Simulation summary

tantalum at the [11̄0] tilt Σ11 (113) symmetric coincidence-site-lattice grain boundary in FCC Ir (substituting on the most open Ir site, one solute atom per 0.86 nm²) was studied in r2SCAN meta-GGA (remark: this method missed its lab check), where its energy of the segregated solute minus that of the solute on a substitutional site in bulk Ir equals -0.07 eV.